Simulation summary

HISS gives a (100)-oriented surface of MgLaZnIn<sub>2</sub> [I-4m2] (d<sub>slab</sub> = 4.5 Å) a calculated bandgap of 0.00 eV. LDA gives the (001) surface of BaPd4B [Pnma] (17.9 Å film) a DOS near E<sub>F</sub> (about ±0.2 eV) of 0.301 states/eV per atom. r2SCAN+SOC gives a neutral V vacancy in VMoC [P3m1] (27-atom cell) a DOS near E<sub>F</sub> (about ±0.4 eV) of 0.548 states/eV per atom. MACE-MPA-0 (machine-learned potential) gives a (101)-oriented surface of Sc<sub>4</sub>ZrNi<sub>5</sub> [P4/mmm] (d<sub>slab</sub> = 12.2 Å) a surface energy per unit area of 1.60 J/m^2. vdW-DF3-opt1 gives the (110) surface of Ca2LaRh [Cmcm] (11.2 Å film) a workfunction of 3.04 eV. PBEsol predicts that Au substituting for Pt in Mg2LaPt2 [I4/mmm] (1 in 10) has a substitutional energy of 0.50 eV. r²SCAN predicts that Ca<sub>4</sub>ZnO<sub>5</sub> [I4] has an effective mass of electrons of 0.43 m_e. r2SCAN+rVV10 gives a neutral native Ta interstitial in TaNbSi<sub>3</sub>C<sub>5</sub> [P3m1] (40-atom supercell, referenced to the pure elements) a formation energy E<sub>f</sub> of 4.42 eV. optB88-vdW gives substitutional Bi on the Te site in AgCuAl<sub>2</sub>Te<sub>4</sub> [I-4] (substituted fraction x = 1/16) a calculated largest energy gap near the Fermi level of 0.759 eV and a calculated ε(lowest unoccupied) − ε(highest occupied) of 0.000 eV. HISS predicts that substitutional Sb on the Se site (site 1 of 6) in a sheet of WMo<sub>4</sub>S<sub>4</sub>Se<sub>6</sub> (substituted fraction x = 1/12) (remark: doubtful: the run may have ended in a false, metastable or unconverged electronic or spin state) has a workfunction of 5.95 eV. r2SCAN+rVV10 predicts that substitutional Cr on the Ta site in thoreaulite (Ta<sub>2</sub>SnO<sub>6</sub>) (substituted fraction x = 1/8) (remark: doubtful: differences from other cells or methods may come from unequal k-meshes, smearings or other settings) has a largest local spin magnetic moment μ<sub>spin</sub> of 1.612 Bohr magnetons. PET-OMat-S (machine-learned potential) predicts that Pd<sub>4</sub>Ni<sub>5</sub> [I4/mmm] (remark: without LO-TO splitting) has a top zone-centre optical mode of 247 1/cm. rVV10 gives substitutional Sb on the Sn site (site 2 of 3) in Sn<sub>5</sub>Te<sub>7</sub> [P-3m1] (substituted fraction x = 1/15) a substitutional energy of 0.24 eV. HSE06 predicts that substitutional Se on the Ti site in ilmenite-type zinc metatitanate (substituted fraction x = 1/8) has a calculated largest energy gap near the Fermi level of 3.884 eV and a calculated ε(lowest unoccupied) − ε(highest occupied) of 3.884 eV. Experiment gives undoped ZnTiO3 (R-3) a band gap of 3.1 eV. PBEsol+DMFT gives Ti4CrCN4 [R3m] a maximum long-time d-shell magnetic moment in the paramagnetic phase of 2.452 Bohr magnetons and a highest instantaneous on-site magnetic moment of the d electrons of 2.784 Bohr magnetons. PBEsol predicts that a (001)-oriented surface of CoPt<sub>5</sub>Ni<sub>6</sub> [Immm] (d<sub>slab</sub> = 11.2 Å) has a net spin moment of 0.64 Bohr magnetons per atom.